Q: What does r2SCAN+rVV10//PBE0-D3(BJ) give for the gas-phase reaction Al(CH3CH(CH3)O)I2 → Al(CH3CH(CH3)O)I + I (remark: not checked against measurements)?
A: The reaction enthalpy at 298 K is 323.2 kJ/mol.

Q: What does r2SCAN-D4//PBE0-D3(BJ) give for the gas-phase reaction SnH3(iBu) → SnH4 + Me2C=CH2 (remark: not checked against measurements)?
A: The reaction enthalpy at 298 K is 83.8 kJ/mol.

Task: estimate the CCSD(T)//PBE0-D3(BJ) result for the gas-phase reaction Zr(nBu)Cl3 → ZrHCl3 + C4H8 (C4H8: 1-butene) (remark: not checked against measurements).
Answer: reaction enthalpy at 298 K 134.6 kJ/mol

Task: estimate the r2SCAN-D4//ωB97X-D3(BJ) result for the O-atom transfer MoO2I2(g) + CO(g) → MoOI2(g) + CO2(g) (remark: the same calculation in ωB97M-V missed its lab check on transition metals' reaction enthalpies).
Answer: enthalpy of reaction at 298 K 48.6 kJ/mol

Q: What does ωB97M-V//PBE0-D3(BJ) give for the gas-phase reaction SiI3N(C(CH3)(NCH(CH3)2))(CH(CH3)2) → SiI3N(C(CH3)(NCH(CH3)2))(CHCH3) + CH3 (remark: not checked against measurements)?
A: The reaction enthalpy at 298 K is 327.5 kJ/mol.

Q: What does CCSD(T)//ωB97X-D3(BJ) give for the gas-phase ligand exchange SiCl(CH3)3 + Si2H6 → SiH(CH3)3 + SiH3SiH2Cl (remark: not checked against measurements)?
A: The enthalpy of reaction at 298 K is 29.1 kJ/mol.

Task: estimate the PBE0-D3(BJ) result for the gas-phase reaction Zr(NMe2)3(NEtMe) → ZrH(NMe2)3 + MeN=CHMe (remark: not checked against measurements).
Answer: reaction enthalpy at 298 K 179.7 kJ/mol and reaction entropy at 298 K and 1 bar 168 J/(mol K)

Q: What does ωB97M-V//PBE0-D3(BJ) give for the gas-phase reaction Al(acac)Cl2 → Al(CH3)Cl2 + CH3C(O)CHCO (acac: acetylacetonate) (remark: not checked against measurements)?
A: The reaction enthalpy at 298 K is 359.1 kJ/mol.

Task: estimate the PBE0-D3(BJ) result for the gas-phase reaction Al(CH3)I2 → AlI2 + CH3 (remark: not checked against measurements).
Answer: reaction enthalpy at 298 K 319.1 kJ/mol and reaction entropy at 298 K and 1 bar 155 J/(mol K)

Q: What does CCSD(T)//PBE0-D3(BJ) give for the gas-phase reaction Li(Me-amd) + H2O → Li(OH) + HMe-amd (Me-amd: N,N'-dimethylacetamidinato) (remark: not checked against measurements)?
A: The reaction enthalpy at 298 K is 38.7 kJ/mol.

Task: estimate the ωB97M(2)//PBE0-D3(BJ) result for the gas-phase reaction MoO2Cl2 + SiH4 → MoO2HCl + SiH3Cl (remark: not checked against measurements).
Answer: reaction enthalpy at 298 K 50.6 kJ/mol

Q: What does r2SCAN+rVV10//PBE0-D3(BJ) give for the gas-phase reaction Cu(P(CH3)3)Cp → Cu(P(CH3)3) + Cp (remark: not checked against measurements)?
A: The reaction enthalpy at 298 K is 362.6 kJ/mol.

Task: estimate the r2SCAN+rVV10//PBE0-D3(BJ) result for the gas-phase reaction HCOOH → H2O + CO (remark: not checked against measurements).
Answer: reaction enthalpy at 298 K 67.1 kJ/mol

Q: What does ωB97M-V//PBE0-D3(BJ) in PySCF give for the gas-phase reaction AlMe2(vinyl) → AlHMe2 + C2H2 (remark: not checked against measurements)?
A: The reaction enthalpy at 298 K is 184.8 kJ/mol.

Task: estimate the r2SCAN-D4//ωB97X-D3(BJ) result for the gas-phase reaction CoCp2 + Si(NH2)4 → Co(NHSi(NH2)3)Cp + CpH (second reactant: a molecular model of an amino group; surface modeled: silicon nitride) (remark: not checked against measurements; the new group bends back onto the metal, which a surface may not allow; a ground state's spin is unsure).
Answer: enthalpy of reaction at 298 K 120.1 kJ/mol

Task: estimate the ωB97M(2)//PBE0-D3(BJ) result for the gas-phase reaction Al(NMe2)3 + H2O → Al(NMe2)2(OH) + HNMe2 (remark: not checked against measurements).
Answer: reaction enthalpy at 298 K -48.2 kJ/mol

Task: estimate the PBE0-D3(BJ) result for the gas-phase reaction YCl3 + NH3 → YCl2(NH2) + HCl (remark: not checked against measurements).
Answer: reaction enthalpy at 298 K 109.9 kJ/mol and reaction entropy at 298 K and 1 bar 7 J/(mol K)

Task: estimate the r2SCAN-D4//ωB97X-D3(BJ) result for the gas-phase protolysis RhCp(CO)2 + N2H4 → Rh(NH2NH)(CO)2 + CpH (remark: the same calculation in ωB97M-V missed its lab check on transition metals' reaction enthalpies).
Answer: enthalpy of reaction at 298 K 78.1 kJ/mol

Q: What does ωB97M(2)//PBE0-D3(BJ) give for the gas-phase reaction Y(NEtMe)3 → Y(NHMe)(NEtMe)2 + C2H4 (remark: not checked against measurements)?
A: The reaction enthalpy at 298 K is 84.9 kJ/mol.

Task: estimate the RPBE//PBE0-D3(BJ) result for the gas-phase reaction CH3NHCH2CH2N(CH3)CH3 → CH3N(CH3)CHCH2 + CH3NH2 (remark: not checked against measurements).
Answer: reaction enthalpy at 298 K 3.5 kJ/mol

Q: What does r2SCAN+rVV10//PBE0-D3(BJ) give for the gas-phase reaction SiH3OC(CF3)(CHC(CF3)(O)) → Hhfac + SiH2 (Hhfac: hexafluoroacetylacetone (enol)) (remark: not checked against measurements)?
A: The reaction enthalpy at 298 K is 290.5 kJ/mol.

Q: What does PBE0-D3(BJ)//ωB97X-D3(BJ) give for gas-phase ligand exchange between RhCl(CO)2 and Al(C2H5)3 to form Rh(C2H5)(CO)2 and Al(C2H5)2Cl (remark: not checked against measurements)?
A: The enthalpy of reaction at 298 K is -101.9 kJ/mol.

Q: What does optB88-vdW//PBE0-D3(BJ) give for the gas-phase reaction CH3CHCO → CH2CHCO + H (remark: not checked against measurements)?
A: The reaction enthalpy at 298 K is 361.5 kJ/mol.

Q: What does ωB97M(2)//PBE0-D3(BJ) give for the gas-phase reaction NiCl2 + H2 → NiHCl + HCl (remark: not checked against measurements; the program warned about an electronic state)?
A: The reaction enthalpy at 298 K is 140.7 kJ/mol.

Task: estimate the r2SCAN-D4//PBE0-D3(BJ) result for the gas-phase reaction Al(tBu)Cl2 → AlHCl2 + Me2C=CH2 (remark: not checked against measurements).
Answer: reaction enthalpy at 298 K 98.2 kJ/mol

Q: What does ωB97M(2)//PBE0-D3(BJ) give for the gas-phase reaction SiH3N(C(CH3)(NCH(CH3)2))(CH(CH3)2) → SiHN(C(CH3)(NCH(CH3)2))(CH(CH3)2) + H2 (remark: not checked against measurements)?
A: The reaction enthalpy at 298 K is 104.7 kJ/mol.

Task: estimate the ωB97M-V//PBE0-D3(BJ) result for the gas-phase reaction CH2CHOH → CH2CO + H2 (remark: not checked against measurements).
Answer: reaction enthalpy at 298 K 73.4 kJ/mol

Task: estimate the r2SCAN-D4//PBE0-D3(BJ) result for the gas-phase reaction CH3C(CH3)NC(CH3)O → CH3C(CH3)N + CH3CO (remark: not checked against measurements).
Answer: reaction enthalpy at 298 K 304.2 kJ/mol

Task: estimate the PBE0-D3(BJ) result for the gas-phase reaction CH3C(O)CHCO → OCCHCO + CH3 (remark: not checked against measurements).
Answer: reaction enthalpy at 298 K 344.0 kJ/mol and reaction entropy at 298 K and 1 bar 164 J/(mol K)

Task: estimate the PBE0-D3(BJ) result for the gas-phase reaction cyclo[CH2CHCHCH2CHCHCHCH] → cyclo[CH2CHCHCHCHCHCHCH] + H.
Answer: reaction enthalpy at 298 K 287.5 kJ/mol and reaction entropy at 298 K and 1 bar 118 J/(mol K)

Q: What does CCSD(T)//PBE0-D3(BJ) give for the gas-phase reaction AlMeCl2 + HF → AlMeFCl + HCl?
A: The reaction enthalpy at 298 K is -26.4 kJ/mol.

Q: What does ωB97M(2)//PBE0-D3(BJ) give for the gas-phase reaction Pb(OiPr)2 → PbH(OiPr) + Me2CO (remark: not checked against measurements)?
A: The reaction enthalpy at 298 K is 117.9 kJ/mol.